{"formula": "CuInSe2, doped with 10^19 cm⁻³ Cd, grown at 850 °C with anion share 1 and copper share 1", "xc": "r²SCAN", "acceptor ionization energy [eV]": 0.0386}
{"formula": "4H-SiC grown at T = 1700 °C with anion share 1 and doped with Al to 10^18.3 cm^-3", "xc": "HSE06 with charged-cell correction", "acceptor ionization energy [eV]": 0.213}
{"formula": "4H-SiC grown at T = 2200 °C with anion share 1 and doped with Ga to 10^20.23 cm^-3", "xc": "HSE06 with charged-cell correction", "acceptor ionization energy [eV]": 0.312}
{"formula": "SnS:Na ([Na] = 10^19.9 cm⁻³, growth temperature 700 °C, anion share 1)", "xc": "HSE (33% exact exchange)", "acceptor ionization energy [eV]": 0.00140}